First-principles data

We ran DFT-r2SCAN on the recoil ejection of H2O from the surface of hydroxylated monoclinic HfO2(001), with 7.6 bridging OH per nm², then modified (added HCl: 5.7 per nm²) (H2O recoiling as a unit along the outward normal, bound to the surface by 1 O–Hf bond, its O initially 1.14 Å below the uppermost atom, 1.06 nm² supercell at 0 K) and found that its O–Hf distance (bond to the surface, before recoil) is 2.26 Å, its average intra-group O-H bond length before the kick is 0.98 Å, its initial net Bader charge of the group is 0.00 e, its net atomic charge from Bader analysis of the O atom about to be kicked is -1.33 e and its average QTAIM charge of the Hf atoms directly bonded to it before the impulse is 2.63 e.